Calculated properties

(2×1) phase of H-capped Si(001), reaction Si2Cl6(g) + H* → SiCl3* + SiHCl3(g) (exchange with a surface group; the two bonds swap partners) at a surface Ge atom next to Si, 2.36 nm² cell by RPBE//r²SCAN+rVV10 (remark: not checked against measurements) => reactant adsorption energy (negative if bound) 0.59 eV, energy of reaction ΔE_r (reactants and products both separated) -0.14 eV, net energy change for adsorption plus surface reaction, starting from separated reactants and excluding product desorption 0.10 eV, ΔE_des (gaseous product) -0.24 eV
4H-carborundum in P6_3mc, nearest-neighbor O(C)–B(Si) pair, 4H polytype, charge 0, spin 1/2, on the hexagonal site of C and the quasi-cubic site of Si, about Cs symmetry, nucleus: C with 4 Si at 1.88 to 1.92 Å, 4.41 Å from the atom with the most spin by HSE06 => smallest-magnitude principal value of the ¹³C hyperfine tensor 27.6 MHz, ¹³C hyperfine principal value A_2 (intermediate in magnitude) 27.9 MHz, principal ¹³C hyperfine coupling constant of largest magnitude 31.4 MHz, core contribution to A_iso(¹³C) -0.59 MHz
reaction Mo(EtCp)2* + O* → Mo(cyclo[C(CH2CH2)CHCHCHCH])(EtCp)* + OH* on Mo(110) by harmonic transition-state theory on RPBE//rev-vdW-DF2 => 200 °C forward rate constant per site at unit coverages, log10(k/s⁻¹) -4.2, 300 °C forward rate constant per site at unit coverages, log10(k/s⁻¹) -1.3, 400 °C forward rate constant per site at unit coverages, log10(k/s⁻¹) 0.7, common logarithm of the rate constant of the back reaction in s⁻¹ per site, at 300 °C and unit coverages 9.4
a free-standing (101) film of 8 cation layers cut from polar orthorhombic (Pca21) HfO2, polar axis c, with 1 HF taken up on each face per 36 Å² cell by r²SCAN+rVV10 (remark: not checked against measurements) => mean bond length in cation plane 7 from the P+ surface 2.105 Å, mean bond length in cation plane 8 from the P+ surface 2.065 Å
amorphous oxide with a metal composition of In:Ga:Zn = 4:2:3, O atom (bonded to 1 Ga and 2 Zn; 3.41 Å from the defect) at an O vacancy holding two H (charge +2; as one H on metal and a hydroxyl; the missing O was bonded to 3 In; nearest metals In at 2.1 Å, In at 2.5 Å, Zn at 2.8 Å, In at 2.9 Å and Zn at 3.4 Å) by r²SCAN (remark: not checked against measurements; a learned potential made the glass; without the cell's charged background, about 0.2 eV higher per unit of positive charge; with the core hole its sign may differ) => initial-state ΔBE(O 1s) vs. the O mean in the defect-free film -0.33 eV, O 1s BE shift (initial state only, same atom, defective minus pristine) -0.05 eV
amorphous InGaZnO4 with a low mass density of 5.53 g cm⁻³, In atom (bonded to 5 O at 2.03 to 2.50 Å), defect-free, quenched sample 6 by r²SCAN (remark: such values missed their lab check, which had only other elements; a learned potential made the glass) => nuclear quadrupole interaction constant C_Q(¹¹⁵In) 308 MHz, electric field gradient asymmetry parameter 0.41
trigonal divanadium nitride in P-31m, vacancy-assisted Ru migration, on V's site, paired with a vacancy of V by RPBE on r²SCAN geometries (remark: the same calculation in r2SCAN missed its lab check; a lower path may be missing) => activation energy for diffusion with a frozen-in vacancy concentration 2.18 eV
amorphous In-Zn-O with In:Zn = 1:1, Zn atom (bonded to 4 O; 3.85 Å from the defect) at interstitial H (charge +1; as a hydroxyl; nearest metals In at 2.5 Å, In at 2.7 Å, In at 2.7 Å, Zn at 2.8 Å and Zn at 2.9 Å) by r²SCAN (remark: not checked against measurements; a learned potential made the glass; includes a lasting rearrangement of the glass; without the cell's charged background, about 0.2 eV higher per unit of positive charge; with the core hole its sign may differ) => initial-state ΔBE(Zn 1s) vs. the Zn mean in the defect-free film -0.09 eV, Zn 1s BE shift (initial state only, same atom, defective minus pristine) -0.08 eV
Cu in Fm-3m, step along [001] on the (110) surface, unreconstructed, one layer high, from the vicinal (210) surface with terraces 3.8 Å wide by r²SCAN+rVV10 on rescaled PBEsol geometries (remark: this method missed its lab check) => step energy per repeat unit along the edge 176 meV, formation energy per unit length of step edge 49.4 meV/Å
amorphous TiO2 surface with an OH density of 4.1 nm⁻², reaction O-H* + Ru(EtCp)2 → O-Ru(EtCp)* + EtCpH (Ru(EtCp)2 = bis(ethylcyclopentadienyl)ruthenium) at a full inhibitor layer of acetylacetone (enol) (bound by Hacac + OH* → C5H7O2* + H2O; 2.0 per nm²), less one molecule per cell,, 1.46 nm² cell, gas at 10 Pa by transition-state theory on optB88-vdW//r²SCAN+rVV10 (remark: not checked against measurements; one patch of a glass that a learned potential made; with estimated vibrations) => Arrhenius activation energy referenced to the adsorbed state at 250 °C 2.25 eV, decadic logarithm of the rate coefficient in s⁻¹ for reaction out of the adsorbed state at 250 °C -8.9, log k_b (base 10, backward reaction, s⁻¹) at 250 °C 1.3, E_A (Arrhenius) for volatile product desorption at 250 °C 1.10 eV, log10(k_des/s⁻¹) of the gaseous product at 250 °C 7.6, log10 of the reactive sticking probability at 250 °C -16.5
bare Ru(0001), Cl atom (in Cl2Si; bonded to Si) of reacted SiH2Cl2 (split into Cl2Si (on Ru) and 2 × H (on Ru)), coverage 0.99 per nm² by r²SCAN on r²SCAN+rVV10 geometries (remark: other products may be lower) => ground-state q_Bader(Cl) -0.74 e, final-state Bader charge of Cl, including the core-hole charge -0.06 e, gain in QTAIM electron population of the adsorbate due to the core hole (exaggerates the charge transfer) 0.79
SiH2F* on TiSi2(131) (C54 phase, Si/Ti termination, cell with a < b < c) by RPBE//rev-vdW-DF2 (remark: the same calculation in rev-vdW-DF2 missed its lab check) => formation energy (gas-phase references: HF, SiH4, H2) -2.03 eV